Computed values

## 2H-silver gallium oxide (P6$_{3}$/mmc), -3.6% biaxial strain in the (0001) plane
PBE+D3 results
m$_{h}$* (harmonic average over directions): 1.236 m_0